1. aqueous Si-O scission with H₃PO₄ as the etching species (SiF₃-OSiH₃ cluster for SiO₂), 6 further explicit waters, etchant at 1 mol/L, associative path: ωB97M-V/SMD//B3LYP-D4 (remark: this method missed its lab check) Gibbs energy barrier at 25 °C (largest rise from the reactants or any minimum reached first) 42.6 kJ/mol, log10 of the Eyring rate per bond in s⁻¹ (25 °C, 1 mol/L of etchant) 5.3
2. a-In-Ga-O (cation ratio In:Ga = 3:1), O atom (bonded to 4 In; 3.66 Å from the defect) at interstitial H (charge +1; as a hydroxyl; nearest metals In at 2.4 Å, In at 2.4 Å, In at 2.8 Å, In at 2.9 Å and In at 2.9 Å): r2SCAN meta-GGA (remark: such values missed their lab check; a learned potential made the glass; the sign means little, as η is near 1) quadrupole coupling C_Q of ¹⁷O -1.73 MHz, field-gradient asymmetry η 0.99
3. amorphous In-Ga-Zn oxide (In:Ga:Zn = 1:3:6), Ga atom (bonded to 4 O at 1.85 to 1.90 Å), defect-free, quenched sample 8: LAK on r2SCAN geometries (remark: such values missed their lab check; a learned potential made the glass) quadrupole coupling C_Q of ⁷¹Ga -17.1 MHz
4. tetragonal MoSi₂ (I4/mmm, No. 139), migration of the H interstitial, at the highest saddle for diffusion within the (001) plane, H next to 2 Si and 1 Mo: r2SCAN meta-GGA shortest H-Si distance 1.63 Å, shortest H-Mo distance 1.71 Å, distance of H from the nearest ideal Si site 1.41 Å, length of H's hop 2.26 Å
5. amorphous Ga-Zn oxide (Ga:Zn = 1:2), O atom (bonded to 1 Ga and 2 Zn at 1.82 to 2.00 Å), defect-free, quenched sample 3: LAK on r2SCAN geometries (remark: such values missed their lab check; a learned potential made the glass) quadrupole coupling C_Q of ¹⁷O -4.35 MHz
6. MgF₂ (110), ligand transfer F* + SiBr4 → Br* + SiFBr3, which hands Br to a top Mg atom (originally bonded to 5 F), 1.58 nm² cell: rev-vdW-DF2//r2SCAN+rVV10 (remark: not checked against measurements; the ligand ends on another atom) reaction energy (from the separated reactants to the separated products) 0.00 eV, desorption energy of the gaseous product 0.30 eV
7. HfO₄Zr (Pc, No. 7), complex formed by a F-on-O substitution and a Ta-on-Hf substitution, polar orthorhombic phase, Hf and Zr in alternate (001) planes, charge -1, spin 1/2, on the O site with 2 Hf and 2 Zr at a mean 2.19 Å, about C1 symmetry, nucleus: Zr with 6 O at 1.99 to 2.29 Å and 1 F at 2.33 Å, 3.88 Å from the atom with the most spin: HSE06 hybrid DFT (remark: hardly checked against measurements for such a metal; this charge is never the stable one; the isotropic part is numerically unsure by about 3 MHz; the isotropic part lacks core polarization) principal ⁹¹Zr hyperfine value (smallest in size) -7.20 MHz, principal ⁹¹Zr hyperfine value (middle in size) -7.72 MHz, principal ⁹¹Zr hyperfine value (largest in size) -9.92 MHz
8. a shorted capacitor of wurtzite Al0.67Sc0.33N (0001) between Ti-ended TiN(111) electrodes, 8 cation planes thick, ordered alloy with zigzag chains of the rarer cation, rock-salt TiN strained to fit the film, single domain, with Si in place of all the outermost cations at its top interface, polarized toward the top interface: TASK on r2SCAN+rVV10 geometries (remark: not checked against measurements; the electrode is strained by up to 5.6%) shift of the top interface's electron barrier from the stoichiometric interface's 0.23 eV